WC gives Au₂Pd₃Sn₂ (100) in C2/m, No. 12 (film thickness 9.0 Å) a work function of 4.71 eV. r²SCAN gives the Sb_P⁰ defect in ordered AlP₀.₂Sb₀.₈ in Imm2, No. 44 (70-site supercell, all Δμ = 0 relative to the elemental phases) an E_f of 0.69 eV. r²SCAN+D3(BJ) predicts that the v_Se⁰ defect (site 3 of 5) in SnPt₂SSe₅ in P3m1, No. 156 (36-site supercell, all Δμ = 0 relative to the elemental phases) has an E_f of 1.63 eV. HSE predicts that the Au_V defect in D022 VAl₃ (with 20% gold) has a mean density of states in a window of roughly ±0.4 eV centred on E_F of 0.254 states/eV per atom.